In3GaAlSb5 (space group R3m) was studied in r²SCAN (remark: without LO-TO splitting), where its highest phonon wavenumber at q = 0 (without LO–TO splitting) equals 314 cm⁻¹.

ordered Mg0.5Hg0.5Te (space group Cm) was studied in optB86b-vdW (remark: doubtful: it includes the strain energy of another functional's geometry), where its enthalpy of formation equals -0.46 eV per atom.